{"compound": "ZrIrSi (100)", "space_group": "Pnma", "system": "film thickness 6.5 Å", "method": "PBEsol", "work function [eV]": 4.70}